Within TASK, the C_O-H complex near the amorphous Al2O3/bixbyite In2O3(001) interface (distance to interface 1: 2.5 Å, bixbyite In2O3 side) (remark: one site in one model; a metastable level in HSE06; the same calculation in HSE06 missed its lab check) is found to have a transition level above valence band of bixbyite In2O3 (0/-1) of 1.73 eV.